DFT results

With r2SCAN+rVV10, we obtain for the (132) surface of cadmium zinc sulfide (Cd₂ZnS₃) in Imm2 a surface energy of 0.61 J/m2. Calculations on the (111) surface of Ba(BF4)F in Pmn21 with r²SCAN yield a surface energy of 0.32 J/m2. With r2SCAN+rVV10, we obtain for the (110) surface of CuInS₄Sn thiospinel in Imma (remark: may be polar) a surface energy of 0.67 J/m2. Calculations on the (101) surface of La3SbO7 in Cmcm with r²SCAN yield a surface energy of 0.98 J/m2.